Computed values

| formula | symmetry | system | theory | calculated bandgap [eV] |
|---|---|---|---|---|
| BiLaOSe2 (100) | #129 | 8.2 Å film | HSE06@PBE | 1.52 |
| Zn4MgS2O3 | #8 | - | LDA | 0.66 |